Simulation summary

| Compound | Case | Theory | Remark | Result |
|---|---|---|---|---|
| an SnS-type monolayer of SnSiS2 (Si and S above, Sn and S below) | uniform polarization reversal at fixed lattice | HSE06 on r2SCAN+rVV10 geometries | not checked against measurements; not at this method's own saddle | polarization switching barrier 840.54 meV per 4-atom cell |
| reaction Ni(CH3CH(CH3)NCHCHNC(CH3)CH3)(iPr-dad)* → Ni(iPr-dad)* + CH3CH(CH3)NCHCHNC(CH3)CH3* on Ni(111) | iPr-dad: 1,4-diisopropyl-1,4-diazabutadiene | harmonic transition-state theory on r2SCAN+rVV10//rev-vdW-DF2 | the same calculation in rev-vdW-DF2 missed its lab check on barriers; its magnetic state may differ from rev-vdW-DF2's; close to its periodic image, so may depend on the cell's size; the saddle has no imaginary mode on a rigid slab | lg(k_fwd/s⁻¹) at 200 °C -0.6; lg(k_fwd/s⁻¹) at 300 °C 1.8; lg(k_fwd/s⁻¹) at 400 °C 3.5 |